Simulation summary

## Fe₆Ga₆Y (Immm, orthorhombic), neutral Fe_Ga (site 2 of 3), 26-atom supercell, elemental reference states
PET-OMat-S (machine-learned potential) results
defect formation enthalpy ΔH_f: 0.94 eV

## CuLa₃O₆ (Cmc2₁, orthorhombic), neutral Vac_O (site 4 of 4), 40-atom supercell, elemental reference states
DFT-HSE06 results
defect formation enthalpy ΔH_f: 1.03 eV

## Al₆CuNi₄Pt (P4mm, tetragonal), neutral Vac_Ni (site 1 of 4), 24-atom supercell, elemental reference states
vdW-DF2 results
remark: doubtful: it includes the strain energy of another functional's geometry
defect formation enthalpy ΔH_f: 0.67 eV

## InGa3Sb4 (P3m1), neutral Sb vacancy (site 4 of 4), 32-atom cell, from the pure elements
DFT-r2SCAN results
remark: doubtful
defect formation enthalpy ΔH_f: 2.11 eV

## OSrTeZn (P6₃mc, hexagonal), neutral Vac_Sr, 32-atom supercell, elemental reference states
DFT-HSE06 results
remark: doubtful: it includes the strain energy of another functional's geometry
defect formation enthalpy ΔH_f: 7.72 eV

## AsGe₅La₈ (I4̄, tetragonal), neutral Vac_La (site 1 of 2), 28-atom supercell, elemental reference states
DFT-PBEsol results
defect formation enthalpy ΔH_f: 2.81 eV

## ordered Mg₀.₁₂₅Zn₀.₈₇₅O (C2, monoclinic), neutral Vac_O (site 1 of 4), 32-atom supercell, elemental reference states
SevenNet-l3i5 (machine-learned potential) results
defect formation enthalpy ΔH_f: 3.97 eV

## Ca₂MgPd₄Sb₃ (P4̄m2, tetragonal), neutral Mg_Pd (site 2 of 3), 30-atom supercell, elemental reference states
DFT-HSE06 results
remark: doubtful: it includes the strain energy of another functional's geometry
defect formation enthalpy ΔH_f: 0.36 eV

## Sc4SeS3 (Cmmm), neutral S-on-Se antisite, 32-atom cell, from the pure elements
MS0 results
remark: doubtful: it includes the strain energy of another functional's geometry
defect formation enthalpy ΔH_f: -0.59 eV

## Al₂Ga₅P₇ (Cm, monoclinic), neutral Ga_P (site 4 of 7), 42-atom supercell, elemental reference states
DFT-r2SCAN results
defect formation enthalpy ΔH_f: 3.23 eV

## AgBa₃Sr₃Zn₂ (P31m, trigonal), neutral Bᵢ, 27-atom supercell, elemental reference states
PBEsol+D3(BJ) results
remark: doubtful: it includes the strain energy of another functional's geometry
defect formation enthalpy ΔH_f: 1.19 eV

## Cu₂ScZn₁₀ (P1̄, triclinic), neutral Vac_Zn (14-fold site), 26-atom supercell, elemental reference states
DFT-r2SCAN results
defect formation enthalpy ΔH_f: 1.06 eV